Computed values

Formula & Space group & Case & Functional & Remark & Result \\
\hline
hydroxylated monoclinic ZrO$_{2}$ (-111) with terminal OH, bridging OH and H$_{2}$O densities of 2.3, 2.3 and 2.3 nm⁻² respectively & - & reaction O-H* + InMe3 → O-InMe2* + CH4 (first ligand exchange), cell cross-section 1.33 nm² parallel to the surface & r2SCAN+rVV10 & this method missed its lab check on barriers; other bonds change too & E$_{a}$ (relative to the adsorbed state) 0.61 eV; overall reaction barrier, maximum energy rise from any state to a subsequent state, including product desorption 0.61 eV \\
restructured surface of fluorine-containing amorphous HfO$_{2}$ following uptake of 5.0 HF per nm² & - & removal of one surface atom as HfF4(g), simulation cell with a 1.20 nm² cross-section parallel to the surface & r2SCAN+rVV10 & not checked against measurements; a rebuilt layer, which a real surface needn't reach; an upper bound; one patch of a glass that a learned potential made & ΔE$_{rem}$ (minimum over sites found, any ligands supplied by the surface) 3.30 eV \\
In-Zn-O in the amorphous phase (In:Zn at. ratio 1:2) & - & Zn atom (bonded to 4 O; to 5 O without the defect; 3.76 Å from the defect) at an O vacancy with one H 2.9 Å away (charge -1; as H on metal; the missing O was bonded to 4 Zn; the metals nearest to the vacant site are Zn at 1.5 Å, Zn at 1.6 Å, Zn at 1.8 Å, Zn at 2.3 Å and Zn at 3.2 Å) & r2SCAN & such values missed their lab check; a learned potential made the glass; it may ionize in a larger cell; metals trap two of the electrons, and in HSE06 such forms are almost never as stable as charge +1 & C_Q (e²qQ/h) of ⁶⁷Zn -13.1 MHz; η$_{Q}$ 0.46 \\
beta-Ga2O3 & C2/m & C on O's site next to Si on Ga's site, charge 0, at a 3-fold site of O and a 4-fold site of Ga, C1 symmetry, local vibrational mode: the 2nd highest of 4 & r2SCAN & its lab check passed, but had no case like this; may lie within the host's longitudinal optical band & harm. freq. 845 1/cm; ω$_{harm}$ (defect ²⁸Si → ³⁰Si) 837 1/cm \\
pristine Pt(111) surface & - & reaction AlHMe2 → AlMe2* + H* (dissociative adsorption), cell cross-section 1.07 nm² parallel to the surface & r2SCAN+rVV10 & not checked against measurements; its electronic state is in doubt; other bonds change too & E(product) − E(separated reactants) -3.91 eV \\
gaseous Ru(CO)2(tBu-dad)⁻ & - & doublet, anion of: dicarbonyl(1,4-di-tert-butyl-1,4-diazabutadiene)ruthenium & ωB97X-D3(BJ) & - & Ru–C interatomic distance (central atom to ligand) 1.814 Å; Ru–N interatomic distance (central atom to ligand) 2.171 Å; angle between two Ru–C bonds 84 degrees; narrowest C–Ru–N angle 99 degrees; maximum C–Ru–N valence angle 177 degrees; angle between two Ru–N bonds 77 degrees \\
single Ta adatom on uncoated NiAl(110) & - & - & r2SCAN+rVV10 & - & shortest distance to an Ni atom at the most stable adsorption site 2.30 Å; elevation above the unadsorbed surface's outermost atom at the energetically lowest site 1.49 Å; Bader charge in the ground-state adsorption site -0.22 e; absolute Hirshfeld spin moment of the adatom at its most stable site 0.00 μB \\
clean (10-10)-oriented GaN surface & - & C atom (in CHO2; bonded to H and 2 O) of reacted HCOOH (split into CHO2 (on Ga) and H (on N)), at a coverage of 1.01/nm² & r2SCAN on r2SCAN+rVV10 geometries & other products may be lower; less sure, as electrons probably drifted into a level that the hole pulls down & Bader charge on C in the core-hole state, including the charge of the hole 0.47 e; adsorbate Bader electron gain in the core-hole state (overstates charge transfer) 0.53 \\
single Pt adatom at a type-A step edge (square microfacet) of Ag(111) & - & - & r2SCAN+rVV10 & this method missed its lab check on barriers; the adatom is metastable, as it's lower once it enters or rearranges the surface & diffusion barrier for hops on the terrace above the step 0.099 eV; barrier to adatom hopping along the ascending step edge, on the lower terrace side 0.582 eV; step-down diffusion barrier via the hopping mechanism, relative to the upper-edge site 1.019 eV; Schwoebel barrier for hopping over the step edge (descent saddle less terrace saddle) 0.816 eV; descent saddle-point energy for the exchange mechanism, relative to the upper-edge adsorption site 0.069 eV; additional step-edge barrier for exchange descent, taken as descent saddle energy minus terrace saddle energy -0.134 eV \\
Si–N bond scission by N(CH$_{3}$)$_{4}$⁺/OH⁻ in water for the Si(NH$_{2}$)F$_{2}$-NHSiH$_{3}$ cluster model of silicon nitride & - & 1 M pre-complexed etchant, +3 explicit H2O, associative route & ωB97M-V/C-PCM//B3LYP-D4 & this method missed its lab check; the vibrations don't confirm a saddle & Gibbs free energy of the first transition state (Si-O bond formation and H transfer) relative to the separated reactants at 25 °C 40.1 kJ/mol \\
amorphous InGaZnO4 & - & In atom (neighbours O at 2.05, 2.11, 2.15, 2.17, 2.31 and 2.59 Å; nearest metal Zn at 3.06 Å; 5.27 Å from the defect) at an O vacancy holding one H (charge 0; as H on metal; the missing O was bonded to 1 In, 1 Ga and 1 Zn; nearest metals Ga at 1.9 Å, Zn at 1.9 Å, In at 2.5 Å, Ga at 2.6 Å and In at 2.9 Å) & LAK on r2SCAN geometries & not checked against measurements; a learned potential made the glass; it may ionize in a larger cell; the isotropic part lacks core polarization; this form is never the stable one in HSE06 & isotropic part of the ¹¹⁵In hyperfine tensor 110 MHz; ¹¹⁵In HFCC (smallest-magnitude principal component) 107 MHz; ¹¹⁵In hyperfine interaction along the principal axis of second-strongest coupling 107 MHz; largest-magnitude principal value of the ¹¹⁵In hyperfine tensor 115 MHz \\
SiMe4 adsorbed on fluorinated bixbyite In2O3(111), with 3.4 bridging F per nm² & - & coverage 0.56 per nm², intact & r2SCAN+rVV10 & - & deformation energy of the surface 0.04 eV; adsorbate contribution to the deformation energy 0.05 eV; interaction energy (E$_{int}$) of the distorted fragments, adsorbate and surface -0.80 eV; nonlocal correlation contribution to the adsorption energy (dispersion) -0.37 eV \\